DFT results

Calculations on Ba₂F₄MoO₃ in Cc with r²SCAN yield a mean Bader charge (Ba) of 1.73 e, a mean Bader charge (Mo) of 2.87 e, a mean Bader charge (O) of -1.02 e and a mean Bader charge (F) of -0.82 e.
With r²SCAN, we obtain for As₄HfZr₃ in P3m1 a mean Bader charge (Hf) of 1.71 e, a mean Bader charge (Zr) of 1.64 e and a mean Bader charge (As) of -1.66 e.
Calculations on Gd₃NOS₂ in C2/m with r²SCAN yield a mean Bader charge (Gd) of 1.96 e, a mean Bader charge (O) of -1.37 e, a mean Bader charge (N) of -1.74 e and a mean Bader charge (S) of -1.38 e.
With r²SCAN, we obtain for As₂CuSc in I4/mmm a mean Bader charge (Sc) of 1.63 e, a mean Bader charge (Cu) of 0.10 e and a mean Bader charge (As) of -0.87 e.